## cubic boracite Mg₃B₇O₁₃Cl
r2SCAN results
electron effective mass: 0.61 electron masses

## trigonal La₂PdPt₃Sn₂ [P3m1]
r2SCAN results
electrons per atom (filled shells, Pt 5d): 9.0
band centre from the Fermi level (filled shells, Pt 5d): -3.32 eV
electrons per atom (filled shells, Sn 5s): 1.4
band centre from the Fermi level (filled shells, Sn 5s): -8.06 eV
electrons per atom (filled shells, Sn 5p): 2.8
band centre from the Fermi level (filled shells, Sn 5p): -3.34 eV

## ZnScInTe3 [Pnma]
r²SCAN+rVV10 results
quadrupole coupling size (Sc): 2.90 MHz
highest NQR line (Sc): 0.563 MHz
field gradient Vzz (In): 4.59 ×10²¹ V/m²
field gradient's asymmetry (In): 0.05
quadrupole coupling size (In): 85.7 MHz
highest NQR line (In): 14.3 MHz

## trigonal Ni₂IrSb₆ [P3̄1m]
r2SCAN results
calculated band gap: 0.00 eV

## triclinic C₈H₁₉NO₈ [P1̄]
r²SCAN+rVV10 results
field gradient Vzz (N): 2.54 ×10²¹ V/m²
field gradient's asymmetry (N): 0.78
quadrupole coupling size (N): 1.25 MHz
highest NQR line (N): 1.18 MHz

## orthorhombic Pt₃Sn₂Sb [Cmcm]
r2SCAN results
width of hyperbolic range: 0.00 eV
mean interband ε2 from 800 to 2500 nm: 32

## tetragonal IrAuIn₄ [P4/mmm]
r2SCAN results
width of hyperbolic range: 0.00 eV
mean interband ε2 from 800 to 2500 nm: 27

## BaSr2Ge3S9 [P-1]
HSE06 results
calculated least direct gap: 3.41 eV
calculated band gap with spin-orbit coupling: 3.39 eV

## Zr3TiN4 [Pm-3m]
r2SCAN results
elastic constant (C11): 557 GPa
elastic constant (C12): 114 GPa
elastic constant (C44): 136 GPa

## CaCu3Ga2 [P6/mmm]
r2SCAN results
unscreened plasma energy of free electrons: 5.73 eV
least unscreened plasma energy over polarisations: 5.03 eV
lowest plasmon: 13.54 eV
plasmonic quality −ε1/ε2 at 633 nm: 0.40
sunlight absorbed by an opaque piece: 31 %
daylight through a 10 nm film: 31 %

## monoclinic HoMoO₄F [P2₁/c]
r2SCAN results
electron effective mass: 3.90 electron masses

## tetragonal CaScPd₂ [P4/mmm]
r2SCAN results
nearest neighbours (Sc–Pd): 2.81 Å
nearest neighbours (Ca–Pd): 3.11 Å

## monoclinic Ge₃AsP₂ [C2/m]
r²SCAN+rVV10 results
mean Bader basin volume (Ge): 18.2 Å³
mean Bader basin volume (As): 26.8 Å³
mean Bader basin volume (P): 26.0 Å³

## Ag2ZrCl6 [R-3]
r²SCAN+rVV10 shifted to the HSE06 gap results
onset of direct absorption at 1 per μm: 4.08 eV
calculated onset above band gap: 0.14 eV
onset of direct absorption at 10 per μm: 4.13 eV
direct absorption at 589 nm: 0.00 per μm
efficiency of an ideal solar cell 0.5 μm thick by direct absorption: 0.0 %

## trigonal SrIn₂Sn₂ [P3̄m1]
HSE06 results
calculated band gap: 0.00 eV

## rhombohedral LaNiIr₂Al₄ [R3̄m]
r2SCAN results
calculated band gap: 0.00 eV